Calculated properties

Within r2SCAN+rVV10, Rb3AcTh2Te6 (space group C2/m) is found to have an average partial charge on rubidium by Bader partitioning of 0.77 e, an average partial charge on actinium by Bader partitioning of 1.78 e, an average partial charge on thorium by Bader partitioning of 1.92 e and an average partial charge on tellurium by Bader partitioning of -1.32 e.
Within DFT (r2SCAN), La5In4Ga (space group P4/mmm) is found to have a bulk modulus B of 52 GPa.